Computed values

| Compound | Space group | System | lab value | Functional | Remark | Computed smallest direct gap [eV] |
|---|---|---|---|---|---|---|
| Si3GeC2 | No. 9 | - | - | HSEsol | doubtful: the step to a band edge, which was taken from another method's bands, may not hold here | 0.724 |
| (11-20) CuPt-ordered GaAlAs2 surface | - | 6.0 Å thick film | - | HSE06 hybrid DFT | - | 1.000 |
| (0001) quartz-type GeO2 surface | - | 7.7 Å thick film | bulk GeO2 (hexagonal, quartz type, P3121): band gap 6.6 eV | DFT-LDA | - | 2.569 |
| Sb2S3 | No. 12 | nanosheet, 1L nanosheet | bulk Sb2S3 (Pnma): smallest direct gap 1.72 eV (single crystal, optical absorption) | PBE+D3(BJ) | - | 1.375 |
| ScSbSeTe2 | No. 160 | nanosheet, 1L nanosheet | - | r2SCAN+rVV10 | - | 1.293 |
| calcium lead sulfide CaPbS2 | No. 166 | (11-20) face, 8.1 Å thick film | - | DFT-LDA | - | 1.796 |
| (11-20) PbSnSTe surface | No. 160 | 4.4 Å thick film | - | DFT (PBE) | - | 1.437 |
| (010) BaSrZn2O2S2 surface | No. 38 | 3.9 Å thick film | - | HSEsol | - | 3.868 |